{"compound": "Pb3CdSe2Te2", "space_group": "R-3m", "method": "GFN1-xTB (tight binding)", "wavenumber of the lowest-lying optical phonon at the Brillouin zone centre (negative if imaginary) [cm-1]": 43.30}
{"compound": "Bi2MgCaCs2", "space_group": "P-4m2, No. 115", "method": "DFT-PBEsol", "wavenumber of the lowest-lying optical phonon at the Brillouin zone centre (negative if imaginary) [cm-1]": 44.18}
{"compound": "CuLi2PS4", "space_group": "I-4, No. 82", "method": "DFT (r2SCAN)", "cell volume per atom [Å³/atom]": 18.6}
{"compound": "Al5NAsP2Sb", "space_group": "Cm, No. 8", "method": "SevenNet-l3i5 (machine-learned potential)", "E_f [eV atom⁻¹]": -0.47}
{"compound": "WNb3O6", "space_group": "R3, No. 146", "method": "DFT (LDA)", "calculated energy gap [eV]": 0.00}
{"compound": "NbIrNiAl", "space_group": "F-43m", "method": "PET-OMat-S (machine-learned potential)", "wavenumber of the lowest-lying optical phonon at the Brillouin zone centre (negative if imaginary) [cm-1]": 39.09}
{"compound": "SnLi2GeSe3S", "space_group": "Cm, No. 8", "system": "+1.6% biaxial strain in the (100) plane, other dimensions held", "method": "PBE0", "calculated energy gap [eV]": 2.91}
{"compound": "Cd3MgO4", "space_group": "P-43m, No. 215", "method": "DD-r2SCANH", "calculated direct band gap [eV]": 2.436}
{"compound": "Cu5Ta", "space_group": "P4/mmm, No. 123", "method": "HSEsol+SOC", "cell volume per atom [Å³/atom]": 12.6}
{"compound": "LiClF2", "space_group": "C2/m", "method": "DFT-PBEsol", "static relative permittivity": 19.5}
{"compound": "Ca2AuBi", "space_group": "Fm-3m", "system": "-0.75% biaxial strain in the (001) plane", "method": "SOGGA", "cell volume per atom [Å³/atom]": 25.7}
{"compound": "NiCuMoTi3", "space_group": "I4/mmm, No. 139", "method": "r2SCAN+rVV10", "remark": "doubtful: the cell and its end members may not have kept one structure", "formation energy referenced to the P4/mmm phases of Ti3MoCu2 and Ti3MoNi2 [meV per atom]": 2.732}
{"compound": "InTlCl3", "space_group": "R3, No. 146", "method": "SevenNet-0 (machine-learned potential)", "cell volume per atom [Å³/atom]": 33.3}
{"compound": "Mg2SiSe4", "space_group": "Fd-3m", "method": "DFT-PBEsol", "wavenumber of the lowest-lying optical phonon at the Brillouin zone centre (negative if imaginary) [cm-1]": 63.05}
{"compound": "VHf2SSe5", "space_group": "P3m1, No. 156", "method": "r2SCAN+rVV10", "E_f [eV atom⁻¹]": -1.33}
{"compound": "Al2CuLiSe4", "space_group": "I-42m, No. 121", "method": "DFT (r2SCAN)", "remark": "without LO-TO splitting", "highest optical phonon frequency at Γ [cm-1]": 413}
{"compound": "GaCuRhCa2", "space_group": "Imm2, No. 44", "method": "DFT-PBEsol", "calculated energy gap [eV]": 0.00}
{"compound": "orthorhombic tridymite (silica)", "space_group": "C2221, No. 20", "system": "+1% biaxial strain in the (001) plane", "method": "DFT-PBEsol", "strain energy per atom [meV per atom]": 0.556, "mean in-plane stress σ∥ (positive = tensile) [GPa]": 0.582}
{"compound": "Sn2SSeTe2", "space_group": "P3m1, No. 156", "method": "r2SCAN-L", "remark": "doubtful: it includes the strain energy of another functional's geometry", "E_f [eV atom⁻¹]": -0.23}
{"compound": "CuBaP", "space_group": "P63/mmc, No. 194", "method": "AM05", "electronic density of states near the Fermi level (within about 0.2 eV) [states/eV per atom]": 0.163}
{"compound": "LiScAgAl", "space_group": "F-43m", "method": "DFT (r2SCAN)", "cell volume per atom [Å³/atom]": 16.8}
{"compound": "GaScN2", "space_group": "P4mm, No. 99", "method": "DFT-PBEsol", "cell volume per atom [Å³/atom]": 10.4}
{"compound": "Pt2Mo-type MoNi2", "space_group": "Immm", "system": "-4.5% biaxial strain in the (001) plane", "method": "PBEsol+DMFT", "largest lasting magnetic moment of any d shell in the paramagnetic regime [μB]": 0.057, "max. instantaneous d moment [μB]": 1.759, "effective mass enhancement": 1.293}
{"compound": "AlSc3N4", "space_group": "Pm-3m, No. 221", "system": "+3% biaxial strain in the (001) plane", "method": "hybrid DFT (HSE06)", "cell volume per atom [Å³/atom]": 11.2}